Ba₆GaGe₂ in Immm
functional: r2SCAN
average Ba Bader charge: 0.95 e
average Ga Bader charge: -1.83 e
average Ge Bader charge: -1.76 e

MgNi2O3 in Immm
functional: r²SCAN+U shifted to the HSE06 gap
optical absorption edge at 1 μm⁻¹ (direct transitions only): 5.16 eV
calculated absorption threshold measured from the band-gap energy: 0.31 eV
optical absorption edge at 10 μm⁻¹ (direct transitions only): 5.23 eV
α_dir(589 nm): 0.00 per μm
ideal solar cell efficiency for a 0.5 μm thick absorber with direct absorption only: 0.0 %

Sc3Cu4Ge2 in P-62m
functional: r2SCAN
real relative permittivity (n² − k²) at 633 nm: 5.1
dielectric loss factor ε″ at 633 nm wavelength: 20

TiBO3 in C2/c
functional: r²SCAN+U
E_form: -2.96 eV per atom

MgCu₂In in Fm3̄m
functional: r2SCAN
closest Cu–In contact distance: 2.73 Å
closest Mg–Cu contact distance: 2.73 Å

C24H28B2CaN16O2 in P-1
functional: r²SCAN+rVV10
Vzz at the Ca nucleus: -1.97 ×10²¹ V/m²
quadrupole asymmetry parameter for calcium: 0.77
magnitude of the Ca quadrupole coupling constant: 1.94 MHz
highest Ca NQR frequency: 0.391 MHz
Vzz at the B nucleus: -0.054 ×10²¹ V/m²
quadrupole asymmetry parameter for boron: 0.68

YSc3Te2 in C2/m
functional: r²SCAN+rVV10
D(EF): 0.43 per eV per atom

La2RhGa in P21/m
functional: r2SCAN
Ga 4s electron count per atom (filled states): 1.2
occupied Ga 4s band centre relative to EF: -6.16 eV
Ga 4p electron count per atom (filled states): 2.0
occupied Ga 4p band centre relative to EF: -1.77 eV